Computed values

DSH run on c-BAs, +2% strain along the [001] axis, no transverse cell relaxation finished: calculated bandgap energy = 1.7 eV [measured: unstrained BAs (zincblende, F-43m): band gap 1.82 eV]
HISS run on AgCuGa2SeSTe2 [P1, no. 1] finished: calculated bandgap energy = 1.8 eV
DFT (PBEsol) run on CoPtMn [Imm2, no. 44] (remark: doubtful) finished: calculated bandgap energy = 0.0 eV
DD-r2SCANH run on RbCsMgCl4 [I4mm, no. 107] finished: calculated bandgap energy = 8.4 eV
r2SCAN+rVV10 run on CuAlCOCl4 [P-1, no. 2] finished: calculated bandgap energy = 4.1 eV
mBEEF run on TiCoAl5 [P4/mmm, no. 123] finished: calculated bandgap energy = 0.0 eV
DD-r2SCANH run on BaCa2PSb [P4mm] finished: calculated bandgap energy = 2.6 eV
r2SCAN meta-GGA run on Ca2BiSb2 [Immm, no. 71] finished: calculated bandgap energy = 0.0 eV